Calculated properties

| crystal | symmetry | functional | remark | excess enthalpy over a mechanical mixture of P4/mmm YPd₆Sb and P4/mmm YPd₆Bi [meV/atom] |
|---|---|---|---|---|
| BiPd₁₂SbY₂ | I4/mmm, No. 139 | LDA (VWN) | doubtful: it includes the strain energy of another functional's geometry | 0.261 |